{"formula": "(110) BeO2Zn surface", "sg": "I-42d", "case": "4.6 Å film", "xc": "PET-OMAD-S (machine-learned potential)", "surface formation energy [J/m^2]": 1.29}
{"formula": "(010) AgMo surface", "sg": "P2_1/m", "case": "10.2 Å film", "xc": "EAM (force field)", "remark": "doubtful", "surface formation energy [J/m^2]": 1.54}
{"formula": "CoAl4", "sg": "I4/m", "case": "(001) surface, 5.7 Å film", "xc": "LDA", "remark": "doubtful: it includes the strain energy of another functional's geometry", "surface formation energy [J/m^2]": 1.43}
{"formula": "(010) ordered W0.8Mo0.2 surface", "sg": "Fmmm", "case": "9.0 Å film", "xc": "revPBE", "remark": "doubtful: it includes the strain energy of another functional's geometry", "surface formation energy [J/m^2]": 3.24}
{"formula": "(10-10) wurtzite SZn surface", "case": "9.8 Å film", "xc": "Stillinger-Weber (force field)", "surface formation energy [J/m^2]": 1.03}
{"formula": "(100) CNTi4 surface", "sg": "I-4m2", "case": "4.2 Å film", "xc": "PBE", "remark": "doubtful: it includes the strain energy of another functional's geometry", "surface formation energy [J/m^2]": 1.94}
{"formula": "(100) NiRu5 surface", "sg": "Pmn2_1", "case": "4.1 Å film", "xc": "r2SCAN+rVV10", "remark": "doubtful: it includes the strain energy of another functional's geometry", "surface formation energy [J/m^2]": 3.46}
{"formula": "(010) CNY surface", "sg": "C2/m", "case": "9.3 Å film", "xc": "SevenNet-l3i5 (machine-learned potential)", "surface formation energy [J/m^2]": 1.02}
{"formula": "BaPSe3", "sg": "P21/c", "case": "(010) surface, 4.1 Å film", "xc": "PBEsol", "remark": "doubtful: it includes the strain energy of another functional's geometry", "surface formation energy [J/m^2]": 0.43}
{"formula": "(010) Ge2Pt surface", "sg": "Pnnm", "case": "9.3 Å film", "xc": "SevenNet-0 (machine-learned potential)", "surface formation energy [J/m^2]": 0.79}
{"formula": "(001) CaMoO4 surface", "sg": "I4_1/a", "case": "5.5 Å film", "xc": "r2SCAN", "surface formation energy [J/m^2]": 0.53}
{"formula": "(001) rock-salt InN surface", "sg": "Fm-3m", "case": "9.3 Å film", "xc": "optB88-vdW", "surface formation energy [J/m^2]": 1.01}